Calculated properties

HSE06 hybrid DFT run on β-trisilicon tetranitride, gold-on-silicon substitution (Au(Si)), net spin 1 μB at charge 0 and 0 μB at charge -1 (remark: the spin is unsure; such values missed their lab check) finished: structural relaxation energy of the q = 0 state from the atomic positions of the q = -1 state = 0.58 eV, mean number of phonons emitted (Huang–Rhys factor) on relaxing in charge state 0 from the charge -1 geometry = 15, effective vibrational energy ħΩ of the charge 0 state along the 0/-1 configuration coordinate = 28 meV, structural relaxation energy of the q = -1 state from the atomic positions of the q = 0 state = 0.64 eV, mean number of phonons emitted (Huang–Rhys factor) on relaxing in charge state -1 from the charge 0 geometry = 16, effective vibrational energy ħΩ of the charge -1 state along the 0/-1 configuration coordinate = 31 meV
HSE06 on r2SCAN geometries run on amorphous mixed oxide of indium, gallium and zinc in the atomic proportions 2:1:1, H atom (neighbours In at 1.88 Å (which has 5 O), In at 2.07 Å (4 O), Zn at 2.20 Å (3 O); nearest O at 2.42 and 2.49 Å) at an O vacancy holding two H (charge 0; as two H on metals; the missing O was bonded to 2 In and 2 Zn; nearest metals Zn at 2.0 Å, In at 2.1 Å, In at 2.2 Å, Zn at 2.5 Å and Zn at 3.4 Å) (remark: such values missed their lab check, which had only other elements; a learned potential made the glass) finished: ²H quadrupole coupling constant C_Q = 0.051 MHz, asymmetry parameter η of the electric field gradient tensor = 0.20